DFT results

[r²SCAN] Ti2CoGa (space group P4/mmm), (110) slab, film thickness 5.9 Å: workfunction = 4.14 eV
[GGA-PBEsol] Sc2O (space group I41/amd), (100) surface, 10.9 Å film: workfunction = 2.68 eV